We ran r2SCAN+rVV10 on Si(OEt)4 adsorbed on fluorinated monoclinic HfO2(-111), with 18.3 F per nm² (coverage 0.76 × 10¹⁴ cm⁻², molecular state) (remark: the surface is metastable, as it has a lower form; a bond of the surface opens) and found that its shortest adsorbate–surface O–Hf distance is 2.26 Å, its largest change in C-O bond length on adsorption is 0.047 Å, its largest change in Si-O bond length on adsorption is 0.041 Å and its largest Δr(C–C) upon adsorption is -0.010 Å.